Calculated properties

We ran LAK on r2SCAN geometries on a Ga atom (bonded to 4 O; to 5 O without the defect; 2.95 Å from the defect) at an O vacancy holding one H (charge -1; as H on metal; the missing O was bonded to 1 In and 2 Ga; nearest metals Ga at 1.7 Å, In at 2.0 Å, Ga at 3.0 Å, Ga at 3.5 Å and Ga at 3.5 Å) in amorphous InGaO_x (In/Ga = 1/1) (remark: such values missed their lab check; a learned potential made the glass; it may ionize in a larger cell; metals trap two of the electrons, and in HSE06 such forms are almost never as stable as charge +1; includes a lasting rearrangement of the glass) and found that its quadrupole coupling C_Q of ⁷¹Ga is -10.0 MHz.
When a Sc(Hf)-C(O) pair in hafnium oxide (space group Pca21) (charge +3, at a 3-fold site of O, C1 symmetry, local vibrational mode: the 3rd highest of 3) is calculated with RPBE at r2SCAN's lattice (remark: its lab check passed, but had no case like this; may lie within the host's longitudinal optical band), the harmonic wavenumber is 799 cm-1.
We ran r2SCAN on an O atom (bonded to 2 Ga and 1 Zn; 3.02 Å from the defect) at an O vacancy with one H 2.2 Å away (charge -1; as H on metal; the missing O was bonded to 2 Ga and 2 Zn; the metals nearest to the vacant site are Ga at 1.4 Å, Ga at 1.6 Å, Zn at 2.1 Å, Zn at 2.6 Å and Zn at 2.7 Å) in amorphous Ga-Zn oxide (Ga:Zn = 1:1) (remark: not checked against measurements; a learned potential made the glass; metals trap two of the electrons; without the cell's charged background, about 0.2 eV higher per unit of positive charge; with the core hole its sign may differ) and found that its initial-state O 1s binding-energy shift (relative to its element's mean in the defect-free film) is -0.39 eV and its initial-state O 1s binding-energy shift (relative to the same atom without the defect) is -0.40 eV.
We ran PBEsol ΔSCF on r2SCAN+rVV10 geometries on a surface Ga atom (bonded to 3 O, and to N of the adsorbate; level with the adsorbate-free surface's top heavy atom) beside reacted SiH3(NiPr2) (split into C6H16NSi (on Ga and O) and H (on Ga)) on bare (010) β-Ga2O3 (coverage 0.73 per nm²) (remark: its lab check passed, but had no case like this; the surface is metastable, as it has a lower form; other products may be lower) and found that its core-level Ga 2p3/2 binding-energy shift (relative to the substrate's own line) is 0.57 eV.
When Fe on Y's site in cubic Y2O3 (space group Ia-3) (charge 0, spin 5/2, on the Y site with 6 O at a mean 2.28 Å, about S6 symmetry, nucleus: Y with 6 O at 2.25 to 2.32 Å, 3.44 Å from the atom with the most spin, mean of 6 alike) is calculated with HSE06 (remark: hardly checked against measurements for such a metal; the isotropic part lacks core polarization), the isotropic ⁸⁹Y hyperfine coupling a is -0.59 MHz and the axial ⁸⁹Y hyperfine coupling b (A∥ = a + 2b) is -0.12 MHz.
When the product complex of the gas-phase protolysis NiCp2 + CH3CH2OH → Ni(CH3CH2O)Cp + CpH (triplet) is calculated with ωB97M-V//ωB97X-D3(BJ) (remark: not checked against measurements), the enthalpy at 298 K relative to the separated reactants is 53.9 kJ/mol.
We ran PBEsol ΔSCF on r2SCAN+rVV10 geometries on an F atom (bonded to C, and to Ta of the surface) of intact adsorbed hexafluorobutadiene on bare cubic TaN(100), distorted (coverage 0.65 per nm²) (remark: its lab check passed, but had no case like this; the thin slab distorts; the surface is metastable, as it has a lower form; the slab is probably too thin, so it may be 0.4 eV off; at best metastable, as a reacted form is lower) and found that its core-level F 1s binding energy (from the Fermi level, calibrated to one measured line) is 686.45 eV.
We ran r2SCAN on an O atom (bonded to 2 Ga and 1 Zn; 3.92 Å from the defect) at an O vacancy (charge 0; the missing O was bonded to 3 Ga; nearest metals Ga at 1.5 Å, Ga at 1.7 Å, Ga at 2.4 Å, Ga at 3.1 Å and Ga at 3.4 Å) in amorphous GaZnO_x (Ga/Zn = 5/1) (remark: such values missed their lab check; a learned potential made the glass) and found that its quadrupole coupling C_Q of ¹⁷O is 5.16 MHz and its field-gradient asymmetry η is 0.21.
When gaseous MgBr(OH) (name: bromo(hydroxo)magnesium) is calculated with binary-encounter-Bethe (BEB) theory on Hartree-Fock orbitals with an ωB97M-V threshold (remark: this method missed its lab check), the peak total electron-impact ionization cross section is 8.49 Å².
When molybdenum disulfide (space group P63/mmc) (2H polytype, in tension along [10-10], other stresses relaxed) is calculated with rev-vdW-DF2, the true tensile stress (at 30% tensile strain) is 25.0 GPa and the true tensile stress (at 32.5% tensile strain) is 23.9 GPa.
When w-GaN:In with In at 16.7% of cation sites ((0001) film at -2% biaxial strain, one quasi-random Ga40In8N48 cell, lowest unconstrained path found for polarization reversal in 48 formula units) is calculated with HSE06 on r2SCAN+rVV10 geometries, the theoretical band gap (at the transition state) is 2.7 eV.
When the reaction CCHCHCCHC* → CHCHCCHC* + C* on Mo/Si-terminated tetragonal MoSi2(110) is calculated with RPBE//rev-vdW-DF2 (remark: not checked against measurements), the reaction energy (each species adsorbed separately) is 0.61 eV.
When the reaction Hf(cyclo[CCHCHCHCH])CpCl2* → HfCpCl2* + cyclo[CCHCHCHCH]* on Si-terminated HfSi(210) (axes b < c < a) is calculated with harmonic transition-state theory on RPBE//rev-vdW-DF2 (remark: no saddle was found on the path), the log10 of the backward rate constant in s⁻¹ (300 °C, per site at unit coverages) is 0.9.
We ran r2SCAN ΔSCF on a H(i)-In(Zn) pair in zinc selenide (charge 0, atom: Se with 3 Zn at 2.46 Å and 1 In at 2.84 Å, 2.8 Å from the defect) (remark: such values missed their lab check, which had only other elements) and found that its core-level Se 3d binding-energy shift (relative to the perfect crystal) is -0.06 eV, its initial-state part of the Se 3d shift (relative to the perfect crystal) is 0.05 eV and its final-state (screening) part of the Se 3d shift (relative to the perfect crystal) is -0.11 eV.
We ran LAK with a full core hole on r2SCAN geometries on an O atom (neighbours In at 2.08 Å (which has 5 O), In at 2.09 Å (4 O), In at 2.18 Å (6 O); 2.61 Å from the defect) at an O vacancy (charge 0; the missing O was bonded to 3 In and 1 Zn; nearest metals In at 1.7 Å, Zn at 1.9 Å, In at 2.5 Å, In at 2.6 Å and In at 3.2 Å) in amorphous multicomponent oxide with In, Ga and Zn cations in a mole ratio of 2:1:3 (1 eV broadening, energy scale calibrated to ZnO's measured peak) (remark: not checked against measurements; a learned potential made the glass; includes a lasting rearrangement of the glass) and found that its peak cross-section of the O K-edge absorption (1st of 3 peaks) is 0.78 Mb, its peak cross-section of the O K-edge absorption (2nd of 3 peaks) is 0.60 Mb and its peak cross-section of the O K-edge absorption (3rd of 3 peaks) is 0.60 Mb.
When anatase TiO2 (I41/amd) doped with Ge on 6.25% of the Ti sites (1.8×10²¹ cm⁻³) (periodic array of neutral dopants, at the undoped r2SCAN lattice) is calculated with r2SCAN (remark: not checked against measurements), the mean linear lattice strain if the cell were freed is -0.149 %, the lattice strain along c if the cell were freed is 0.050 %, the lattice strain perpendicular to c if the cell were freed is -0.248 %, the linear lattice strain per dopant density is -0.81 Å³ and the theoretical change in the band gap from the dopants' lattice strain alone is 0.018 eV.